Calculated properties

formula	space group	system	functional	result
K4PbSnGe2	I-4	-	HSE06 hybrid DFT	calculated min. direct gap 1.33 eV; calculated band-gap energy (incl. SOC) 1.16 eV
ThMg34B70	P6/m	-	r2SCAN meta-GGA	formation energy from the elements -0.18 eV/atom
α-Cu3V2O8	P-1	(210) surface	r2SCAN+U+rVV10	surface energy per unit area 0.86 J/m^2
W2Ru5SiB2	P4/mbm	-	r2SCAN meta-GGA	shear elastic modulus 190 GPa; modulus of elasticity 478 GPa